Simulation summary

We ran PBEsol on rescaled r2SCAN geometries (VASP) on Br on Se's site at the I2 stacking fault on (0001) in CdSe (space group P6<sub>3</sub>mc) (q = +1, with respect to the same defect in the bulk on the polar fault's low-energy side) (remark: not checked against measurements; uncertain by about 0.01 eV from the potential step across the fault) and found that its relative energy of the site in a cubic-stacked layer 0.4 Å from the fault centre towards the anion-terminated face is 0.025 eV, its relative energy of the site with local cubic stacking 3.1 Å from the fault midplane on the cation-face side is 0.049 eV and its relative energy of the site in a hexagonally stacked layer 4.0 Å from the fault centre towards the anion-terminated face is 0.003 eV. When a vacancy of Sn in rutile SnO2 (space group P42/mnm) (net spin 1 μB at charge -1 and 2 μB at charge -2, in a metastable form at charge -1) is calculated with HISS (remark: may be a broken-symmetry spin state; one charge is never the lowest (negative U); such values missed their lab check), the E<sub>em</sub> for electron capture at q = -1 (vertical, if radiative) is 0.28 eV, the vertical photoionization energy for electron emission from charge state -2 is 3.05 eV, the vertical transition energy for radiative hole capture, initial charge state -2 is 1.00 eV and the vertical photoionization energy for hole emission from charge state -1 is 3.77 eV. We ran HSE06 ΔSCF on r2SCAN+rVV10 geometries on a surface Al atom (bonded to F and 4 O, and to O of the adsorbate; 1.8 Å below the adsorbate-free surface's top heavy atom) beside intact adsorbed W(CO)6 on amorphous Al<sub>2</sub>O<sub>3</sub> bearing 7.2 fluorine atoms per square nanometer (adsorption density 0.90 nm⁻²) (remark: its lab check passed, but had no case like this; one small patch, and a learned potential made the glass; the surface is metastable, as it has a lower form) and found that its ΔE<sub>B</sub>(Al 2p3/2) relative to the substrate line is 0.73 eV. When silicon at the lead position in clausthalite (PbSe) (μ<sub>i</sub> = μ<sub>i</sub>(pure element) for every species) is calculated with HSE06 (remark: not checked against measurements), the midgap formation energy is 1.39 eV, the thermodynamically stable charge state at E<sub>F</sub> = E<sub>VBM</sub> + E<sub>g</sub>/2 is 2 e, the formation energy (charge +2, Fermi level at VBM) is 0.67 eV and the formation energy (charge 0, Fermi level at VBM) is 1.69 eV. When an O atom (bonded to 2 In and 2 Zn; to 2 In and 1 Zn without the defect; 3.82 Å from the defect) at an O vacancy with one H 2.5 Å away (charge -1; as H on metal; the missing O was bonded to 2 In and 2 Zn; the metals nearest to the vacant site are In at 1.6 Å, In at 1.9 Å, In at 2.5 Å, Zn at 2.5 Å and Zn at 2.8 Å) in amorphous In-Ga-Zn oxide (In:Ga:Zn = 5:1:6) is calculated with r2SCAN (remark: such values missed their lab check; a learned potential made the glass; it may ionize in a larger cell; metals trap two of the electrons, and in HSE06 such forms are almost never as stable as charge +1; includes a lasting rearrangement of the glass), the nuclear quadrupole coupling constant C_Q of ¹⁷O is 2.18 MHz and the η (EFG) is 0.57. We ran a mean-field microkinetic model on r2SCAN+rVV10//rev-vdW-DF2 (worse than guessing on published processes) on thermal ALD of NiSi2 on Si-terminated NiSi2(111) from NiCp(NO), then SiH4 (doses: 10 Pa for 2 s then 100 Pa for 10 s, with 5 s purges) (remark: this model missed its lab check; growth from the precursor alone may be false; the model has no sink for the precursor's carbon, so any that stays limits growth; saturation is unsure, as dense layers rebuild the surface; no growth of NiSi2, with solid SiO2 favoured; that may be false, as this functional puts deposition too far uphill) and found that its net number of Ni atoms deposited per unit area per cycle at 400 °C is 0.0062 atoms/nm² and its net number of Si atoms deposited per unit area per cycle at 400 °C is 0.012 atoms/nm². We ran RPBE//rev-vdW-DF2 on the reaction TiCpCl3* → TiCpCl2* + Cl* on Al-terminated Al3Ti(110) precovered with 2.9 CH3CH(CH2)CH3 per nm² (lateral cell area: 1.4 nm²) (remark: the layer rearranges into a higher form than its reference, and a lower one may exist; the search may have missed a lower arrangement of the layer; it binds differently on the clean surface) and found that its change in apparent activation energy relative to the clean surface, both measured from the gas phase is 1.51 eV. When the reaction La* + 3 F* + Htfac(g) → La vacancy + LaF2(tfac)(g) + HF(g) (tfac = trifluoroacetylacetonate) at a top La atom (originally bonded to 9 F) on LaF3(0001) (1.33 nm² cell) is calculated with rev-vdW-DF2//r2SCAN+rVV10 (remark: r2SCAN+rVV10 missed its lab check on which materials etch), the overall reaction energy, normalized per atom removed is 4.97 eV. We ran harmonic transition-state theory on rev-vdW-DF2 on the reaction Al(C2H5)2(Cp)* → Al(C2H5)(Cp)* + C2H5* on Al-terminated NiAl(100) (remark: this method missed its lab check on barriers; an adsorbate's ring lies on the surface, and has nearly left its metal) and found that its log10(k<sub>1</sub>/s⁻¹), forward step, T = 200 °C is 8.6, its log10(k<sub>1</sub>/s⁻¹), forward step, T = 300 °C is 9.3, its log10(k<sub>1</sub>/s⁻¹), forward step, T = 400 °C is 9.9 and its base-10 logarithm of the per-site reverse rate constant in s⁻¹ at 300 °C and unit coverages is 5.6. When chromium at the hafnium position in monoclinic HfO<sub>2</sub> (space group P2<sub>1</sub>/c) (defect charge -1, spin magnetic moment 3 μ<sub>B</sub>) is calculated with r2SCAN, the on-site force constant of Cr along the softest direction is 15.5 eV/Å², the on-site force constant of Cr along the intermediate principal axis is 16.6 eV/Å² and the on-site force constant of Cr along the stiffest direction is 22.3 eV/Å². When the reactant complex (RC) for the ligand-exchange reaction VCl4 + AlH(CH3)2 → VHCl3 + Al(CH3)2Cl in the gas phase (doublet) is calculated with PW6B95-D3(BJ)//ωB97X-D3(BJ) (remark: not checked against measurements), the relative enthalpy at 298 K (vs. separated reactants) is -26.7 kJ/mol. When interstitial P in Ta (space group Im-3m) (most stable site, P next to 6 Ta, P taken from PH3 with release of H2) is calculated with RPBE on rescaled r2SCAN geometries (remark: not checked against measurements), the dissolution energy neglecting zero-point vibrations is 0.45 eV and the E<sub>sol</sub> incl. r2SCAN ZPE is 0.31 eV. When a Si vacancy near the Si<sub>2</sub>N<sub>2</sub>O/Si(001) interface (0.9 Å into the Si from interface 2, at a site bonded to 1 N + 1 O + 2 Si) is calculated with HSE06 (remark: one site in one model; one charge is only metastable; its rebonding leaves an atom further out short of a bond; this method missed its lab check), the energy of the +2/+1 charge transition level above the valence-band maximum of silicon is -0.11 eV, the energy from the +2/+1 defect level up to the conduction band minimum of silicon is 1.23 eV, the E<sub>t</sub> − E<sub>v</sub> (+2/+1), a-Si<sub>2</sub>N<sub>2</sub>O is 1.67 eV and the trap level (+2/+1) below E<sub>C</sub> of a-Si<sub>2</sub>N<sub>2</sub>O is 3.33 eV. We ran PBEsol ΔSCF on r2SCAN+rVV10 geometries on a Cl atom (in CH3AlCl; bonded to Al, and to Zr of the surface; accepting an H bond from O) of the adsorbed product of the step O-H* + AlMe2Cl → O-AlMeCl* + CH4 on hydroxylated monoclinic ZrO<sub>2</sub>(001) surface (7.5 bridging OH/nm²) (adsorption density 0.93 nm⁻²) (remark: not checked against measurements; the product may have lower forms) and found that its E<sub>B</sub>(Cl 2p3/2) minus E<sub>B</sub> of Cl bonded to Al in gaseous AlMe2Cl is -1.93 eV. When an aluminum–boron defect pair (Al<sub>Si</sub>–B<sub>Si</sub>) in 4H-SiC (4H polytype, charge -1, spin 1/2, on the hexagonal site of Si and the quasi-cubic site of Si, about Cs symmetry, nucleus: Si with 4 C at 1.86 to 1.89 Å, 1.86 Å from the atom with the most spin) is calculated with r2SCAN on HSE06 geometries (remark: the isotropic part lacks core polarization), the isotropic hyperfine constant a(²⁹Si) is 26.3 MHz and the ²⁹Si dipolar hyperfine coupling T (A∥ = a<sub>iso</sub> + 2T) is 0.56 MHz. When a nitrogen–vacancy defect pair (N<sub>O</sub>–v<sub>O</sub>) in beta-Ga<sub>2</sub>O<sub>3</sub> (at O sites with 4 Ga neighbors (average 2.01 Å) and 3 Ga neighbors (average 1.87 Å), spin moment 1 μB in the 0 charge state and 0 μB in the -1 charge state, with the 0 charge state in a metastable structure) is calculated with r2SCAN (remark: one charge is never the lowest (negative U)), the mass-weighted lattice relaxation ΔQ between the 0 and -1 charge states is 3.23 amu^½ Å and the ΔR<sub>max</sub> between charge states 0 and -1 is 0.24 Å. We ran LDA on r2SCAN+rVV10 geometries on a parallel-plate capacitor of wurtzite-type Al<sub>0.67</sub>Sc<sub>0.33</sub>N(0001) with both W(110) plates grounded (8 cation planes thick, ordered alloy with zigzag chains of the rarer cation, bcc W strained to fit the film, abrupt single-domain model, with 2/3 N added for each outermost cation at its top interface) (remark: not checked against measurements; an electrode reconstructed; such voltages were far off in lab checks, mostly with the wrong sign) and found that its built-in potential difference at zero D field (electron SBH, top minus bottom) is 0.70 V. When Bi interstitial in a-Ta<sub>40</sub>W<sub>35</sub>Si<sub>25</sub> (optimized from starting points in the largest free-volume pockets, avg. over sites) is calculated with r2SCAN (remark: not checked against measurements; a learned potential made the glass; the glass settled further at some sites), the formation energy in the Bi-rich limit (bulk Bi reference) is 3.40 eV. When the band of the Si-O stretch of OH bonded to Si (one mode per cell) at the reacting site after the step O-MoCl4* + H2S → O-MoCl3(SH)* + HCl (earlier: MoCl5 binds at O-H and loses Cl as HCl) on α-cristobalite SiO<sub>2</sub>(101) slab bearing 4.9 single silanols (≡Si-OH) per square nanometer of surface (A<sub>cell</sub> = 1.6 nm²) is calculated with rev-vdW-DF2 (remark: not checked against measurements; the product may have lower forms), the infrared intensity per cell for polarization perpendicular to the surface is 8.1 km/mol. We ran r2SCAN ΔSCF on HSE06 geometries on a Hf atom (bonded to 6 O at 1.93 to 2.57 Å; 4.6 Å from the defect's centre; 1.4 Å into the orthorhombic Hf0.5Zr0.5O2 from the interface) at an O vacancy with added H (charge +3; 1.4 Å into the amorphous SiO2 from the interface) in a stack of orthorhombic-phase (100) Hf<sub>0.5</sub>Zr<sub>0.5</sub>O<sub>2</sub> on top of a-SiO<sub>2</sub> (remark: atoms' shifts narrowly missed their lab check; one small model of the interface; the alloy is an ordered stand-in; includes a wider rearrangement of the stack; atoms move off their sites; the passivant doesn't stay bonded at the defect; the frozen core made Hf's shifts 21% too large in test molecules) and found that its Hf 4f core-level shift relative to the same atom in the defect-free structure is 0.45 eV. When substitutional Nb at the Al site of the Σ5 (310)[001] symmetric tilt grain boundary in CsCl-type RhAl (1 solute atom per 0.84 nm²) is calculated with PBEsol (remark: not checked against measurements), the solute-induced change in the work of separation per solute atom in the Rice-Wang model, solute staying where cleavage leaves it (negative = embrittling) is 0.39 eV. When P42/nmc-phase ZrO<sub>2</sub> whose cation sites are 12.5% Gd and whose anion sites are 6.25% F (zero stress, one Zr<sub>28</sub>Gd<sub>4</sub>O<sub>60</sub>F<sub>4</sub> special quasirandom structure (SQS)) is calculated with r2SCAN+rVV10, the average Bader charge per Zr atom is 2.69 e. When an interstitial vanadium atom in zinc-blende SiGe (an ordered alloy, charge +1, spin 2, about Td symmetry, nucleus: Si with 4 Ge at 2.38 to 2.46 Å and 1 V at 2.51 Å, 2.51 Å from the atom with the most spin, mean of 4 alike) is calculated with r2SCAN on HSE06 geometries (remark: the ground state is unsure; a mean over unlike nuclei or directions), the net spin within the atom's Voronoi cell is 0.089 electrons. We ran LAK with a full core hole on r2SCAN geometries on an O atom (of a hydroxyl; neighbours Ga at 1.86 Å (which has 5 O), In at 2.28 Å (5 O); H at 0.973 Å; 0.97 Å from the defect) at interstitial H (charge +1; as a hydroxyl; nearest metals Ga at 2.5 Å, In at 2.9 Å, In at 2.9 Å, Ga at 3.0 Å and Ga at 3.2 Å) in amorphous oxide of In and Ga in the atomic ratio 1:2 (remark: such values missed their lab check; a learned potential made the glass; the structure isn't a minimum in HSE06) and found that its change in oxygen K-edge X-ray absorption onset energy from that of the same atom without the defect is 1.75 eV and its shift of the intensity-weighted mean energy of the O K-edge absorption vs. the same atom with the defect absent is 1.02 eV. When N on C's site next to Sn on C's site in C (space group Fd-3m) (charge 0, spin 1/2, about Cs symmetry) is calculated with DD-PBE0 on HSE06 geometries, the total spin-up minus spin-down population of the C atoms is 0.80 electrons, the total spin-up minus spin-down population of the N atoms is 0.19 electrons and the total spin-up minus spin-down population of the Sn atoms is 0.01 electrons. When the ligand transfer F* + SiF3Cl → Cl* + SiF4, which hands Cl to a top Zn atom (originally bonded to 4 F and 1 O) on fluorinated wurtzite ZnO(10-10) with 11.9 F/nm² (A = 1.34 nm² per surface cell) is calculated with r2SCAN+rVV10 (remark: not checked against measurements; other bonds change too; the surface is metastable, as it has a lower form), the ΔE<sub>rxn</sub> (separated reactants → adsorbed products, before desorption) is -1.05 eV. When the reaction RuCl4* → RuCl3* + Cl* on Ru/Si-terminated CsCl-type RuSi(110) precovered with 16.5 Ru per nm² (0.97 nm² cell) is calculated with harmonic transition-state theory on RPBE//rev-vdW-DF2 (remark: the program warned about an electronic state; an adsorbed state may be short-lived; it may split as it lands; may be too fast, as any rise to the separated fragments isn't counted), the log10(k<sub>1</sub>/s⁻¹), forward step, T = 200 °C is 12.3, the log10(k<sub>1</sub>/s⁻¹), forward step, T = 300 °C is 12.4 and the log10(k<sub>1</sub>/s⁻¹), forward step, T = 400 °C is 12.5. We ran r2SCAN on an O atom (bonded to 2 In and 1 Ga; 2.05 Å from the defect) at an O vacancy (charge +2; the missing O was bonded to 2 In and 2 Ga; nearest metals Ga at 2.0 Å, Ga at 2.1 Å, In at 2.4 Å, In at 2.5 Å and Ga at 3.2 Å) in amorphous In-Ga oxide (In:Ga = 1:1) (remark: such values missed their lab check; a learned potential made the glass) and found that its nuclear quadrupole coupling constant C_Q of ¹⁷O is 6.24 MHz and its η (EFG) is 0.08. We ran G0W0@ωB97X-D3(BJ)//ωB97X-D3(BJ) on gaseous Ge(CH2tBu)Cl3 (name: trichloro(neopentyl)germane) and found that its binding energy of the occupied level numbered 1 from the HOMO, degenerate sets counted once is 11.0 eV, its binding energy of the occupied level numbered 2 from the HOMO, degenerate sets counted once is 11.7 eV, its binding energy of the occupied level numbered 3 from the HOMO, degenerate sets counted once is 12.1 eV, its binding energy of the occupied level numbered 4 from the HOMO, degenerate sets counted once is 12.3 eV, its binding energy of the occupied level numbered 5 from the HOMO, degenerate sets counted once is 12.4 eV and its binding energy of the occupied level numbered 6 from the HOMO, degenerate sets counted once is 12.7 eV. When a missing Si atom near the interface of SiO<sub>2</sub> with Si(001) (model 3) (0.5 Å into Si from interface 1, 4-fold Si-coordinated site) is calculated with HSE06 (remark: one site in one model; one charge is only metastable; includes a wider rearrangement of the stack; its rebonding leaves an atom further out short of a bond; this method missed its lab check; includes rebonding), the 1D configuration coordinate offset ΔQ, charge states 0/-2 is 17.6 amu^½ Å. We ran r2SCAN on defect complex of an oxygen vacancy and an added nitrogen atom near the a-SiO<sub>2</sub>/a-InGaZnO<sub>4</sub> heterointerface (6.3 Å into the a-InGaZnO<sub>4</sub> from interface 2) (remark: one site in one model; a metastable level in HSE06; the glass itself may hold the carrier; includes a wider rearrangement of the stack; the same calculation in HSE06 missed its lab check) and found that its E<sub>t</sub> − E<sub>v</sub> (+2/+1), a-InGaZnO<sub>4</sub> is 1.43 eV. When the reaction Fe* + F* + CH4(g) → Fe(CH3)* + HF(g) at a top Fe atom (originally bonded to 5 F) on FeF<sub>3</sub>(01-12) at its fivefold site (A = 1.33 nm² per surface cell) is calculated with rev-vdW-DF2//r2SCAN+rVV10 (remark: not checked against measurements; its electronic state is in doubt), the reaction energy for uptake of the ligand is 1.04 eV.